crystal, space group, system, theory, result
NaAgRe2O8, No. 82, -, PBEsol, ρ 6.404 g/cc; nearest-neighbor distance averaged over all atoms 1.874 Å; a-axis lattice constant 5.355 Å; length of lattice vector c 11.42 Å; mean interatomic distance between silver and its 8 nearest neighbouring atoms 2.530 Å; mean interatomic distance between sodium and its 8 nearest neighbouring atoms 2.539 Å
W2Mo5, -, "(0001) film, slab thickness ca. 13 Å, Miller indices {111} in the underlying cubic lattice, Ta substitution at the outermost Mo positions", PBE, WF 3.6 eV